{"formula": "SiH3N(CH3)2 adsorbed on Ni-terminated δ-Ni2Si(100) (axes b < a < c)", "xc": "rev-vdW-DF2", "remark": "some starts fell apart, so it may be short-lived", "shortest bond from adsorbate N to surface Ni [Å]": 2.08, "shortest bond from adsorbate Si to surface Ni [Å]": 2.21, "shortest bond from adsorbate Si to surface Si [Å]": 2.91, "shortest bond from adsorbate H to surface Ni [Å]": 1.55, "C-N bond length within the adsorbate [Å]": 1.49, "N-Si bond length within the adsorbate [Å]": 1.86}
{"formula": "atomic nitrogen adsorbate on unpassivated NiAl(110)", "case": "coverage 1.08 per nm²", "xc": "rev-vdW-DF2", "remark": "a bond of the surface opens", "shortest bond from adsorbate N to surface Ni [Å]": 1.88}